DFT results

crystal, symmetry, system, theory, remark, energy of substitution [eV]
CuPt-ordered In2AsSb, R3m, "Sn substituting for Sb, 1 in 7", PET-OMat-S (machine-learned potential), -, 0.7
2H-AlN, -, "C_N center, substitution level 1/18", PET-OMat-S (machine-learned potential), -, 4.5
costibite (CoSbS), -, "Nb_Sb center, substitution level 1/8", GGA-PBEsol, -, 0.7
cubic Li2IrGa, #216, "Hg_Ga center, substitution level 1/8", r2SCAN+rVV10, doubtful: it includes the strain energy of another functional's geometry, 1.6
trigonal Hf3ZrSe8, #164, "I_Se center (site 3 of 4), substitution level 1/24", LDA, doubtful: it includes the strain energy of another functional's geometry, 0.0
TaSnSe4, P-3m1, "Sb substituting for Ta, 1 in 4", LDA, doubtful: it includes the strain energy of another functional's geometry, 1.5
C15 CaAl2, Fd-3m, "Pb substituting for Al, 1 in 16", GGA-PBE, -, 0.4
tetragonal HfSnGe2O8, #82, "Sb_Ge center (site 1 of 2), substitution level 1/8", GGA-PBE, doubtful, 2.1
trigonal Ga3AlAs3Sb, #156, "Si_Ga center (site 3 of 3), substitution level 1/12", PET-OMAD-S (machine-learned potential), -, 0.9
orthorhombic Hf3ZrC4, #47, "Na_Zr center, substitution level 1/4", r²SCAN, -, 7.1
tetragonal TiTaRu2, #123, "Nb_Ti center, substitution level 1/8", revTPSS, doubtful: it includes the strain energy of another functional's geometry, 1.5
fluorite-type PtAl2, Fm-3m, "Si substituting for Al, 1 in 16", GGA-PBE, -, 0.5